Computed values

With vdW-DF2, we obtain for Hf5S4 (I4/m, No. 87) (remark: doubtful) a mean density of states in a window of roughly ±0.2 eV centred on E_F of 0.464 states/eV per atom.
Calculations on YGe2 (P6/mmm, No. 191) with BLYP yield a mean density of states in a window of roughly ±0.2 eV centred on E_F of 0.509 states/eV per atom and an average Fermi velocity of 6.264 10⁵ m/s.
With r²SCAN, we obtain for WInCl6 (F-43m, No. 216) a mean density of states in a window of roughly ±0.2 eV centred on E_F of 1.081 states/eV per atom.
With GGA-PBEsol, we obtain for Cd4Sb2Se (I4/mmm) (on the lattice of Cd4Sb2S) a mean density of states in a window of roughly ±0.2 eV centred on E_F of 0.455 states/eV per atom.